First-principles data

| compound | symmetry | case | functional | remark | result |
|---|---|---|---|---|---|
| a-Al$_2$O$_3$ (7.2 OH/nm²) | - | F atom (bonded to Si; F-Si 1.63 Å) of intact adsorbed SiF4, coverage 0.90 × 10¹⁴ cm⁻² | r²SCAN ΔSCF on r²SCAN+rVV10 geometries | not checked against measurements; one small patch, and a learned potential made the glass; the surface is metastable, as it has a lower form; a bond of the surface opens | core-level F 1s binding-energy shift (relative to F bonded to Si in gaseous SiF4) -3.33 eV; initial-state part of the F 1s shift (relative to F bonded to Si in gaseous SiF4) -2.22 eV; final-state (screening) part of the F 1s shift (relative to F bonded to Si in gaseous SiF4) -1.11 eV |
| bare Si(100), with buckled dimers (p(2×2)) | - | F atom (in FS; bonded to S) of reacted SF4 (split into FS (on Si) and 3 × F (on Si)), coverage 0.85 per nm² | HSE06 ΔSCF on r²SCAN+rVV10 geometries | not checked against measurements; other products may be lower; less sure, as electrons probably drifted into a level that the hole pulls down | core-level F 1s binding-energy shift (relative to F bonded to S in gaseous SF4, the mean over its unlike such atoms) -4.05 eV |
| bare C54-TiSi2(001) | - | F atom (bonded to C; one of 2 alike) of intact adsorbed CHF3, coverage 0.64 per nm² | r²SCAN ΔSCF on r²SCAN+rVV10 geometries | not checked against measurements; the thin slab distorts; the surface is metastable, as it has a lower form | core-level F 1s binding-energy shift (relative to F bonded to C in gaseous CHF3, after adding the adsorbate-free surface's work function) -1.22 eV; initial-state part of the F 1s shift (relative to F bonded to C in gaseous CHF3, after adding the adsorbate-free surface's work function) 0.68 eV; final-state (screening) part of the F 1s shift (relative to F bonded to C in gaseous CHF3, after adding the adsorbate-free surface's work function) -1.90 eV |
| bare Co(0001) surface | - | F atom (in F5Mo; bonded to Mo, and to Co of the surface; F-Mo 1.94 Å, F-surface Co 2.10 Å; one of 2 alike) of reacted MoF6 (split into F5Mo (on Co) and F (on Co)), coverage 1.19 × 10¹⁴ cm⁻² | RPBE ΔSCF on r²SCAN+rVV10 geometries | not checked against measurements; other products may be lower | core-level F 1s binding-energy shift (relative to F bonded to Mo in gaseous MoF6, after adding the adsorbate-free surface's work function) -4.00 eV |
| zinc-blende SiGe | F-43m | interstitial F next to interstitial O, an ordered alloy, charge -1, atom: F with 1 Si at 1.78 Å, part of the defect | r²SCAN ΔSCF | such values missed their lab check, which had only other elements; one k-point can split like atoms by about 0.3 eV | core-level F 1s binding-energy shift (relative to interstitial F at charge -1) 0.40 eV; initial-state part of the F 1s shift (relative to interstitial F at charge -1) 0.10 eV; final-state (screening) part of the F 1s shift (relative to interstitial F at charge -1) 0.30 eV |
| OH-terminated α-cristobalite SiO$_2$(101) bearing 4.9 single Si–OH groups per square nanometer | - | F atom (bonded to P; one of 5 alike) of intact adsorbed PF5, coverage 0.61 × 10¹⁴ cm⁻² | PBEsol ΔSCF on r²SCAN+rVV10 geometries | not checked against measurements; at best metastable, as a reacted form is lower | core-level F 1s binding-energy shift (relative to F bonded to P in gaseous PF5, 1.54 Å from its heavy neighbour) -2.19 eV |
| bare (100) face of TiN | - | F atom (bonded to C; one of 6 alike) of intact adsorbed hexafluoroacetylacetone (enol), coverage 0.86 × 10¹⁴ cm⁻² | r²SCAN ΔSCF on r²SCAN+rVV10 geometries | not checked against measurements; at best metastable, as a reacted form is lower | core-level F 1s binding-energy shift (relative to F bonded to C in gaseous Hhfac, 1.34 Å from its heavy neighbour, after adding the adsorbate-free surface's work function) -3.67 eV; initial-state part of the F 1s shift (relative to F bonded to C in gaseous Hhfac, 1.34 Å from its heavy neighbour, after adding the adsorbate-free surface's work function) -1.75 eV; final-state (screening) part of the F 1s shift (relative to F bonded to C in gaseous Hhfac, 1.34 Å from its heavy neighbour, after adding the adsorbate-free surface's work function) -1.92 eV |
| bare monoclinic HfO2(-111) | - | F atom (bonded to Hf of the surface) of reacted hexafluorobutadiene (split into C4F5 (on Hf and O) and F (on Hf)), coverage 0.76 per nm² | PBEsol ΔSCF on r²SCAN+rVV10 geometries | not checked against measurements; other products may be lower | core-level F 1s binding-energy shift (relative to F bonded to C in gaseous C4F6, 1.35 Å from its heavy neighbour) -4.89 eV |